Computed values

RPBE//rev-vdW-DF2 run on MoO2Br2 on silicon-terminated tetragonal MoSi2(112) with a pre-existing N(CH3)2 coverage of 4.0 per nm², supercell area of 1.24 nm² (remark: the same calculation in rev-vdW-DF2 missed its lab check on clean surfaces; the surface itself rearranges) finished: adsorption energy E_ads (negative = bound) = 0.18 eV
r2SCAN+rVV10//rev-vdW-DF2 run on TaI5 adsorbed on Si-terminated TaSi2(10-12) precovered with 7.9 Cl per nm², supercell area of 1.53 nm² (remark: the same calculation in rev-vdW-DF2 missed its lab check on clean surfaces; the surface itself rearranges; the layer rearranges into a lower form than its reference; an adsorbed state may be short-lived; may include a further rebuilding of the surface) finished: adsorption energy E_ads (negative = bound) = -0.63 eV
rev-vdW-DF2 run on MoCp2Cl2 adsorbed on Mo(110) precovered with 5.7 CH3 per nm², supercell area of 1.75 nm² (remark: this method missed its lab check on clean surfaces; an adsorbed state may be short-lived) finished: adsorption energy E_ads (negative = bound) = -1.08 eV
optB88-vdW//rev-vdW-DF2 run on WO2Cl2* on Si-terminated tetragonal WSi2(112) with I* preadsorbed at 5.6 nm⁻², supercell area of 1.24 nm² (remark: the same calculation in rev-vdW-DF2 missed its lab check on clean surfaces; the surface itself rearranges; the layer rearranges into a lower form than its reference; an adsorbed state may be short-lived; may include a further rebuilding of the surface) finished: adsorption energy E_ads (negative = bound) = -1.22 eV
RPBE//rev-vdW-DF2 run on CH3 adsorbed on a (211) iridium surface already carrying 8.2 CH3 per square nanometer, supercell area of 1.09 nm² (remark: the same calculation in rev-vdW-DF2 missed its lab check on clean surfaces) finished: adsorption energy E_ads (negative = bound) = -0.48 eV, ΔE_ads relative to the clean surface (positive = weaker adsorption) = 1.70 eV
rev-vdW-DF2//r2SCAN+rVV10 run on MeOH adsorbed on a free monolayer of MoSe2, molecular adsorption, coverage 0.66 nm⁻² (remark: not checked against measurements) finished: adsorption energy (negative if bound) = -0.21 eV
ωB97M-V//r2SCAN+rVV10 run on trisilylamine adsorbed on bare bixbyite Y2O3(111), molecular adsorption, coverage 0.52 nm⁻² (remark: not checked against measurements; at best metastable, as a reacted form is lower in r2SCAN+rVV10) finished: adsorption energy (negative if bound) = -2.09 eV
RPBE//rev-vdW-DF2 run on SiH3CH3 adsorbed on Ni/Si-terminated NiSi(111) precovered with 1.3 iPr-amd per nm², 1.54 nm² cell, iPr-amd: N,N'-diisopropylacetamidinate (remark: the same calculation in rev-vdW-DF2 missed its lab check on clean surfaces; an adsorbed state may be short-lived) finished: adsorption energy E_ads (negative = bound) = 0.28 eV
HSE06-D3//r2SCAN+rVV10 run on atomic N adsorbed on β-Si3N4(0001) with 6.0 Si-H and 6.0 NH per nm², θ = 0.67 nm⁻² (remark: not checked against measurements; at best metastable, as a reacted form is lower in r2SCAN+rVV10; a bond of the surface opens) finished: adsorption energy (negative if bound) = -1.89 eV, adsorption energy E_ads, with ½ E(N2) as the adsorbate reference = 3.02 eV
r2SCAN+rVV10 run on SiMe3Cl adsorbed on bare WC(0001), ending in W, coverage 1.14 per nm², intact (remark: this method missed its lab check; at best metastable, as a reacted form is lower in r2SCAN+rVV10) finished: adsorption energy (negative if bound) = -0.75 eV
vdW-DF2 run on hexamethyldisilazane on bare copper (100), molecular adsorption, coverage 0.99 nm⁻² (remark: the same calculation in r2SCAN+rVV10 missed its lab check) finished: adsorption energy (negative if bound) = -0.61 eV
r2SCAN+rVV10 run on NH2 on fluorinated cubic bixbyite In2O3(111) at 10.1 F nm⁻², molecular adsorption, coverage 0.56 nm⁻² (remark: not checked against measurements; a self-trapped state could be lower; the gap nearly closes, so it's sensitive to the cell and method; one of several forms of this termination; a bond of the surface opens) finished: adsorption energy (negative if bound) = -1.28 eV
RPBE//rev-vdW-DF2 run on SiH(CH3)3 adsorbate on Ru(0001) precovered with acetylacetonate (acac) at an areal density of 2.5 nm⁻², 1.59 nm² cell, acac: acetylacetonate (remark: the same calculation in rev-vdW-DF2 missed its lab check on clean surfaces) finished: adsorption energy E_ads (negative = bound) = 0.08 eV
HSE06-D3//r2SCAN+rVV10 run on GaMe3 adsorbed on bare monoclinic ZrO2(001), coverage 0.93 per nm², intact (remark: not checked against measurements; the surface is metastable, as it has a lower form) finished: adsorption energy (negative if bound) = -1.72 eV
RPBE//rev-vdW-DF2 run on CH3F adsorbed on Si-terminated Mo5Si3(110) (remark: the same calculation in rev-vdW-DF2 missed its lab check) finished: adsorption energy E_ads (negative = bound) = 0.14 eV, E_form (ref. CH4(g), HF(g), H2(g)) = 1.35 eV
rev-vdW-DF2 run on CH3NCH2 on Si-terminated Mo3Si(110) with 17.7 preadsorbed Si atoms per nm², supercell area of 1.35 nm² (remark: this method missed its lab check on clean surfaces; the search may have missed a lower arrangement of the layer) finished: adsorption energy E_ads (negative = bound) = -2.07 eV, ΔE_ads relative to the clean surface (positive = weaker adsorption) = -0.39 eV
ωB97M-V//r2SCAN+rVV10 run on SiMe3Cl adsorbed on fluorinated α-Al2O3(0001), with 5.1 terminal F and 5.1 bridging F per nm², coverage 0.73 per nm², intact (remark: not checked against measurements) finished: adsorption energy (negative if bound) = -0.87 eV
rev-vdW-DF2//r2SCAN+rVV10 run on Zr(NMe2)4 adsorbed on GaN(0001), with NH2 on three in four of the top Ga atoms and NH3 on the rest, molecular adsorption, coverage 0.95 nm⁻² (remark: not checked against measurements; the slab has an unscreened polarization field) finished: adsorption energy (negative if bound) = -0.64 eV
rev-vdW-DF2 run on single Cl atom on CoAl(110) (Al/Co termination) with 14.3 preadsorbed Al per nm², supercell area of 0.91 nm² (remark: this method missed its lab check on clean surfaces) finished: adsorption energy E_ads (negative = bound) = -4.22 eV, ΔE_ads relative to the clean surface (positive = weaker adsorption) = -0.40 eV
RPBE//rev-vdW-DF2 run on RuO4 adsorbed on Ru/Si-terminated CsCl-type RuSi(110) precovered with 14.4 Si per nm², 0.97 nm² cell (remark: the same calculation in rev-vdW-DF2 missed its lab check on clean surfaces; the surface itself rearranges; the layer rearranges into a higher form than its reference, and a lower one may exist; it may split as it lands) finished: adsorption energy E_ads (negative = bound) = -6.28 eV, ΔE_ads relative to the clean surface (positive = weaker adsorption) = -3.13 eV
rev-vdW-DF2 run on SiH3CH3 adsorbed on Si-terminated MnP-type RhSi(011) (axes b < a < c) precovered with 4.4 CH2CHCH2 per nm², 1.58 nm² cell (remark: this method missed its lab check on clean surfaces) finished: adsorption energy E_ads (negative = bound) = -0.30 eV
optB88-vdW//rev-vdW-DF2 run on Co(CO)4 adsorbed on Co/Si-terminated CoSi(100) precovered with 13.7 Si per nm², 1.17 nm² cell (remark: the same calculation in rev-vdW-DF2 missed its lab check on clean surfaces; the surface itself rearranges) finished: adsorption energy E_ads (negative = bound) = -2.26 eV
optB88-vdW//rev-vdW-DF2 run on SiCl2 adsorbate on the Si termination of HfSi(210) (axis convention b < c < a) (remark: the same calculation in rev-vdW-DF2 missed its lab check) finished: adsorption energy E_ads (negative = bound) = -2.62 eV, E_form (ref. HCl(g), SiH4(g), H2(g)) = -2.87 eV
RPBE-D3//r2SCAN+rVV10 run on Sn(NMe2)4 adsorbed on bare monoclinic HfO2(001), molecular adsorption, coverage 0.95 nm⁻² (remark: not checked against measurements; the clean slab may have lower forms) finished: adsorption energy (negative if bound) = -3.63 eV
HSE06-D3//r2SCAN+rVV10 run on SiH2(NEt2)2 adsorbed on bare rutile SnO2(110), molecular adsorption, coverage 0.58 nm⁻² (remark: not checked against measurements; depends on the slab's thickness; at best metastable, as a reacted form is lower in r2SCAN+rVV10) finished: adsorption energy (negative if bound) = -2.04 eV
rev-vdW-DF2 run on SiH3CH3 adsorbed on Si-terminated IrSi(011) (axes b < a < c) precovered with 2.5 CH2CHCH2 per nm², supercell area of 1.57 nm² (remark: this method missed its lab check on clean surfaces) finished: adsorption energy E_ads (negative = bound) = -0.30 eV
r2SCAN+rVV10//rev-vdW-DF2 run on Co(iPr-amd)2 adsorbed on Si-terminated CoSi2(111) precovered with 6.1 H per nm², 1.49 nm² cell, iPr-amd: N,N'-diisopropylacetamidinate (remark: the same calculation in rev-vdW-DF2 missed its lab check on clean surfaces; may be bound too weakly, as this method favours another spin) finished: adsorption energy E_ads (negative = bound) = -1.97 eV, ΔE_ads relative to the clean surface (positive = weaker adsorption) = 0.75 eV
rev-vdW-DF2//r2SCAN+rVV10 run on AsH3 adsorption on OH- and H-covered Ge(100)-2×1, one OH and one H per dimer, all OH on the same side of the row, molecular adsorption, coverage 0.78 nm⁻² (remark: not checked against measurements) finished: adsorption energy (negative if bound) = -0.28 eV
ωB97M-V//r2SCAN+rVV10 run on OH on α-cristobalite SiO2(101) with 4.9 Si-H/nm², molecular adsorption, coverage 0.61 nm⁻² (remark: not checked against measurements; at best metastable, as a reacted form is lower in r2SCAN+rVV10) finished: adsorption energy (negative if bound) = -0.11 eV
RPBE//rev-vdW-DF2 run on Ni(CO)4 on Al/Ni-terminated NiAl(110) with 10.7 preadsorbed H atoms/nm², supercell area of 0.94 nm² (remark: the same calculation in rev-vdW-DF2 missed its lab check on clean surfaces; the layer rearranges into a higher form than its reference, and a lower one may exist) finished: adsorption energy E_ads (negative = bound) = 0.49 eV, ΔE_ads relative to the clean surface (positive = weaker adsorption) = 0.89 eV
r2SCAN+rVV10 run on GaMe3 adsorbed on bare monoclinic WO3(001), molecular adsorption, coverage 0.92 nm⁻² (remark: not checked against measurements; at best metastable, as a reacted form is lower in r2SCAN+rVV10) finished: adsorption energy (negative if bound) = -0.91 eV
rev-vdW-DF2//r2SCAN+rVV10 run on atomic Cl adsorbed on hydroxylated wurtzite ZnO(0001), with 5.6 bridging OH per nm², θ = 0.92 nm⁻² (remark: not checked against measurements; a self-trapped state could be lower; the gap nearly closes, so it's sensitive to the cell and method; the slab has an unscreened polarization field; a bond of the surface opens) finished: adsorption energy (negative if bound) = -2.31 eV, adsorption energy E_ads, with ½ E(Cl2) as the adsorbate reference = -0.89 eV